Computed values

RuAl (110) on top of Ca2Ta2O7 (110) was studied in r²SCAN+rVV10, where its shortest nearest-neighbour distance across the interface equals 1.86 Å and its interface dipole Δ equals 0.914 eV.

Within r²SCAN+rVV10, Rh (110) on top of CaF2 (110) is found to have a shortest nearest-neighbour distance across the interface of 2.25 Å and an interface dipole Δ of 1.64 eV.

TaO2 (100) on top of MgCN2 (11-20), fit 4 was studied in r²SCAN+rVV10, where its shortest nearest-neighbour distance across the interface equals 1.96 Å and its interface dipole Δ equals 2.09 eV.

Within r²SCAN+rVV10, HoMg (110) on top of BaMg2Bi2 (0001) is found to have a shortest nearest-neighbour distance across the interface of 2.84 Å and an interface dipole Δ of 0.595 eV.